When Zr substituting for Ga in Al3GaO6 (R3) (1 in 4) is calculated with PBEsol, the lattice parameter a is 4.886 Å, the lattice parameter c is 13.17 Å, the average nearest-neighbor distance at the 6-coordinate dopant site is 2.127 Å and the relative change in volume per atom is 2.713 %.
We ran r2SCAN on Bi substituting for Te in Li2Cu2SeTe (P4mm) (1 in 4) and found that its lattice parameter a is 4.009 Å, its lattice parameter c is 6.544 Å, its average nearest-neighbor distance at the 9-coordinate dopant site is 2.789 Å and its relative change in volume per atom is 0.222 %.
When tin at the aluminum position in ordered Ga0.75Al0.25As (#23) ((100)-oriented, in-plane biaxial strain of +0.5%, 1 of 4 sites doped) is calculated with PBEsol, the lattice parameter a is 5.756 Å, the cell parameter along the b axis is 5.717 Å, the lattice parameter c is 11.44 Å, the average nearest-neighbor distance at the 4-coordinate dopant site is 2.627 Å and the relative change in volume per atom is 1.601 %.
We ran PBE+D3(BJ) on Ga8Te3Se3S2 (#6) and found that its lattice parameter a is 6.643 Å, its cell parameter along the b axis is 3.865 Å and its lattice parameter c is 16.14 Å.
When indium at the lead position (site 1 of 3) in Sn2Pb3SSe4 (#8) (with 16.7% indium) is calculated with r2SCAN, the lattice parameter a is 13.50 Å, the cell parameter along the b axis is 6.054 Å, the lattice parameter c is 9.591 Å, the average nearest-neighbor distance at the 6-coordinate dopant site is 2.991 Å and the relative change in volume per atom is -2.192 %.
When NaBiTe2 (#166) is calculated with PBE, the lattice parameter a is 4.505 Å, the lattice parameter c is 22.91 Å, the volumetric mass density is 6.028 g/cm3, the average nearest-neighbor distance is 3.198 Å and the shortest interatomic distance is 3.168 Å.
When phosphorus at the tellurium position (next to 2 Pd and 1 Pt) in PtPdTe2Se2 (#6) (site fraction 1/8) is calculated with r2SCAN, the lattice parameter a is 5.164 Å, the cell parameter along the b axis is 3.893 Å, the lattice parameter c is 6.746 Å, the average nearest-neighbor distance at the 3-coordinate dopant site is 2.387 Å and the relative change in volume per atom is -1.648 %.
We ran r2SCAN on sulfur at the antimony position in In3PAsSb (#8) (with 16.7% sulfur) and found that its lattice parameter a is 14.48 Å, its cell parameter along the b axis is 4.354 Å, its lattice parameter c is 6.180 Å, its average nearest-neighbor distance at the 4-coordinate dopant site is 2.704 Å and its relative change in volume per atom is -0.599 %.
When ReWS3Se (#156) is calculated with PBE+D3(BJ), the lattice parameter a is 3.218 Å, the lattice parameter c is 12.05 Å, the volumetric mass density is 8.379 g/cm3, the average nearest-neighbor distance is 2.420 Å, the average distance d_avg from W to the 6 nearest atoms is 2.473 Å and the average distance d_avg from Re to the 6 nearest atoms is 2.387 Å.
When gallium at the silicon position (site 3 of 4) in ordered Sn0.125Si0.875 (#115) (with 3.57% gallium) is calculated with r2SCAN, the lattice parameter a is 3.933 Å, the lattice parameter c is 11.27 Å, the average nearest-neighbor distance at the 4-coordinate dopant site is 2.402 Å and the relative change in volume per atom is 0.401 %.
When ordered Ge0.25Si0.75 (#156) is calculated with PBEsol, the lattice parameter a is 3.865 Å and the lattice parameter c is 25.50 Å.
We ran PBE on zinc at the aluminum position in InGaAl2Sb4 (#115) (site fraction 1/8) and found that its lattice parameter a is 4.454 Å, its lattice parameter c is 12.71 Å, its average nearest-neighbor distance at the 4-coordinate dopant site is 2.663 Å and its relative change in volume per atom is -0.365 %.
When In substituting for Mg in CaMg2Bi2 (P-3m1) (1 in 12) is calculated with r2SCAN, the lattice parameter a is 4.776 Å, the lattice parameter c is 7.691 Å, the average nearest-neighbor distance at the 4-coordinate dopant site is 3.047 Å and the relative change in volume per atom is 1.145 %.
We ran r2SCAN on tellurium at the phosphorus position in ordered GaP0.5As0.5 (#31) (site fraction 1/8) and found that its lattice parameter a is 3.983 Å, its cell parameter along the b axis is 7.948 Å, its lattice parameter c is 5.598 Å, its average nearest-neighbor distance at the 4-coordinate dopant site is 2.681 Å and its relative change in volume per atom is 3.258 %.
When nickel at the iron position (4-fold site) in Fe3O4 (#141) (site fraction 1/12) is calculated with PBEsol (remark: not the ground state), the lattice parameter a is 5.697 Å, the lattice parameter c is 8.036 Å, the average nearest-neighbor distance at the 4-coordinate dopant site is 1.911 Å and the relative change in volume per atom is -0.545 %.
We ran PBE on gallium at the silicon position in quartz (SiO2) (#152) (site fraction 1/9) and found that its lattice parameter a is 5.085 Å, its lattice parameter c is 5.553 Å, its average nearest-neighbor distance at the 4-coordinate dopant site is 1.828 Å and its relative change in volume per atom is 3.966 %.